{"compound": "HfTiPt2Se8", "system": "Nb incorporated on the Pt sublattice (Nb_Pt) (site 1 of 2) in a sheet, 1 in every 4 substituted", "method": "HISS", "electron affinity [eV]": 4.56}